Simulation summary

formula & space group & system & functional & remark & binding energy (positive for attraction) [eV] \\
\hline
Mo (molybdenum) & Im$\bar{3}$m, #229 & Al_Mo-H_i pair, 108-site supercell, pair separation 1.81 Å, 2 common host neighbors, H coordinated by 3 Mo & RPBE on rescaled r²SCAN geometries & not checked against measurements & 0.024 \\